Calculated properties

formula & symmetry & system & theory & remark & substitutional energy [eV] \\
\hline
Ba$_2$MgAu$_4$Si$_3$ & P$\bar{4}$m2, #115 & Si-site As (4-fold site), 1-in-12 replacement & r2SCAN+D3(BJ) & - & -0.63 \\
W$_3$MoCu$_2$Al$_{10}$ & P4/mmm, #123 & Al-site Zn (next to 6 Al, 2 Cu, 1 Mo and 3 W), 1-in-20 replacement & PBEsol & - & 0.58 \\
La3Y2ScTe6 & P-1 & I substituting for Te (next to 3 La, 1 Sc and 2 Y), 1 in 18 & LDA & doubtful: it includes the strain energy of another functional's geometry & 0.68 \\
ScAlO$_3$ perovskite & - & Sc-site Cd, 1-in-8 replacement & r2SCAN+rVV10 & - & 8.49 \\
In3Ga3As2Sb4 & P3m1 & Cd substituting for In (site 1 of 3), 1 in 9 & LDA & doubtful: it includes the strain energy of another functional's geometry & 0.37 \\
IrNiSe$_4$ & C2/m, #12 & Se-site S (next to 2 Ir and 1 Ni), 1-in-24 replacement & rVV10 & - & -0.25 \\
BaCaAg$_2$Zn$_2$ & C2/m, #12 & Ca-site Sr, 1-in-4 replacement & vdW-DF-C09 & doubtful: it includes the strain energy of another functional's geometry & 0.49 \\
La$_2$PtAuZn$_4$ & Amm2, #38 & Pt-site Ni, 1-in-4 replacement & PBEsol & - & 1.42 \\
Ga$_4$As$_3$Sb & Cm, #8 & Sb-site Te (site 2 of 2), 1-in-6 replacement & LDA & doubtful: it includes the strain energy of another functional's geometry & 0.21 \\
Cs$_2$Mo$_3$As$_3$ & P$\bar{6}$m2, #187 & As-site P (site 2 of 2), 1-in-12 replacement & PBEsol & - & -0.21 \\
Zr$_2$WMoS$_8$ & Pm, #6 & Zr-site Ta (site 2 of 2), 1-in-8 replacement & rVV10 & - & 0.58 \\
InGa$_3$ & P4mm, #99 & In-site Cd, 1-in-8 replacement & PET-OMat-S (machine-learned potential) & - & -0.10 \\